Ti13In3 (P-6m2)
functional: DFT (r2SCAN)
remark: the magnetic order is undecided
net magnetic moment μ: 0.01 Bohr magnetons per atom

Mg2V4O9 (C2/c)
functional: DFT (r2SCAN)
net magnetic moment μ: 0.40 Bohr magnetons per atom

MnAs3 (Im-3)
functional: DFT (r2SCAN)
net magnetic moment μ: 0.00 Bohr magnetons per atom

Ca2Rh12Si7 (P-6)
functional: DFT (r2SCAN)
net magnetic moment μ: 0.00 Bohr magnetons per atom

Sr3Hf2O7 (Ccce)
functional: DFT (r2SCAN)
net magnetic moment μ: 0.00 Bohr magnetons per atom

Tl2HfTe3 (P21/m)
functional: r2SCAN+rVV10
net magnetic moment μ: 0.00 Bohr magnetons per atom

Ag15CuAl16Se8S24 (P1)
functional: r2SCANh
net magnetic moment μ: 0.00 Bohr magnetons per atom

Nb3AuZn (P213)
functional: DFT (r2SCAN)
net magnetic moment μ: 0.00 Bohr magnetons per atom

WRu6Ga5 (Cmmm)
functional: DFT (r2SCAN)
net magnetic moment μ: 0.00 Bohr magnetons per atom

Pb3CdNb2O9 (Cm)
functional: DFT (r2SCAN)
net magnetic moment μ: 0.00 Bohr magnetons per atom

La2Pd4Ga3 (Cmce)
functional: DFT (r2SCAN)
net magnetic moment μ: 0.00 Bohr magnetons per atom

chalcopyrite CdGeAs2
functional: r2SCAN+rVV10
net magnetic moment μ: 0.00 Bohr magnetons per atom